Simulation summary

formula; symmetry; case; theory; m_e* [m0]
AlCl3; C2/m; 1 GPa; r²SCAN; 0.89
SnHfO4; P21212; -; r²SCAN; 0.40